PBEsol+U+SOC gives N on the O site (N_O) in GdNiO3 in R-3c (x_N = 8.33%) a density of states within about 0.4 eV of the Fermi level of 0.429 states/eV per atom, a net spin moment of the cell of 28.36 μB, a largest spin moment on one atom of 6.814 μB and a largest orbital moment on one atom, in size of 0.010 μB. r²SCAN predicts that CdSnS2(11-20) in P63mc (10.2 Å thin film) has a surface energy of 0.2 J/m2.